Calculated properties

Cd₂Hg₂ZnTe₅ (I4̄m2)
functional: DFT (r2SCAN)
CBM effective mass: 0.04 m_0

Cs2Lu2Bi2S (I4/mmm)
functional: DFT (r2SCAN)
volume: 38.0 Å³ per atom

TaAlCo₃Ni (R3m)
functional: DFT (r2SCAN)
average DOS within approximately ±0.2 eV of the Fermi level: 0.779 states/eV per atom
spin polarization P close to the Fermi level: -7.96 %
highest spin magnetic moment among all atomic sites: 1.374 Bohr magnetons

C12H12F12 (P-1)
functional: DSH
calculated electronic band gap: 11.11 eV

Y3B (R-3m)
functional: DFT (r2SCAN)
theoretical density: 4.165 g/cc
average nearest-neighbour interatomic distance: 2.867 angstrom
unit cell dimension a: 3.675 angstrom
unit-cell parameter c: 28.38 angstrom
⟨dNN⟩ (B site, 6-fold coordination): 2.598 angstrom

In7Te (Fm-3m), +1.6% uniaxial strain along [111]
functional: DFT (r2SCAN)
remark: doubtful: the k-mesh, or the interpolation on it, may be too coarse
unit cell dimension a: 9.645 angstrom
theoretical density: 6.897 g/cc
average nearest-neighbour interatomic distance: 3.387 angstrom
minimum first-shell coordination distance d_min of Te: 3.387 angstrom
longest Te–neighbour distance in the first coordination sphere: 3.432 angstrom
average Poisson strain: -0.376 %

Ba₄Bi₂S (I4/mmm)
functional: DFT (r2SCAN)
volume: 45.0 Å³ per atom

Hf3VC3N (R3m)
functional: PET-MAD-S 1.6 (machine-learned potential)
volume: 11.4 Å³ per atom

CoNiFeCu (Pmm2), +1.5% biaxial strain in the (001) plane
functional: DFT (PBEsol)
volume: 11.0 Å³ per atom

KNaThCl6 (Cm)
functional: DFT (PBEsol)
theoretical density: 2.890 g/cc
average nearest-neighbour interatomic distance: 2.718 angstrom
unit cell dimension a: 12.49 angstrom
b-axis lattice constant: 7.569 angstrom
unit-cell parameter c: 7.184 angstrom
interaxial angle β in the conventional cell: 121.0 °

CoPd₂RuGe₈ (C2)
functional: PET-OMat-S (machine-learned potential)
remark: without LO-TO splitting
highest Γ-point phonon frequency: 235 cm-1

Fe₃Ir₂Pt₄Ni₃ (P2/m)
functional: EV93
average DOS within approximately ±0.4 eV of the Fermi level: 0.832 states/eV per atom
spin polarization P close to the Fermi level: -16.75 %
highest spin magnetic moment among all atomic sites: 3.163 Bohr magnetons

chalcopyrite silver aluminium sulfide (I4̄2d), under biaxial strain of -2% in the (100) plane
functional: AM05
total energy per atom referenced to zero strain: 3.728 meV atom⁻¹
mean in-plane stress σ∥ (positive = tensile): -1.400 GPa

CaAg₆Ga₂ (P4/mmm)
functional: HSEsol+SOC
volume: 18.5 Å³ per atom

Ba₂NbIrO₆ (Fm3̄m)
functional: DFT (PBEsol)
remark: doubtful
εs: 23.1

CrAlF₆ (P4/mmm), ↑↑↓ spin order
functional: hybrid DFT (HSE06)
calculated electronic band gap: 5.09 eV